Simulation summary

Calculations on HfFe4P12 (Im-3) with r²SCAN yield an electrons per atom (filled shells, Hf 5d) of 2.9, a band centre from the Fermi level (filled shells, Hf 5d) of -4.49 eV, an electrons per atom (filled shells, Fe 3d) of 7.1, a band centre from the Fermi level (filled shells, Fe 3d) of -2.30 eV, an electrons per atom (filled shells, P 3p) of 3.4 and a band centre from the Fermi level (filled shells, P 3p) of -4.75 eV.

Calculations on CuMn4GaSe8 (F-43m) with r²SCAN yield a mean Bader basin volume (Cu) of 15.2 Å³, a mean Bader basin volume (Mn) of 11.2 Å³, a mean Bader basin volume (Ga) of 15.3 Å³ and a mean Bader basin volume (Se) of 27.9 Å³.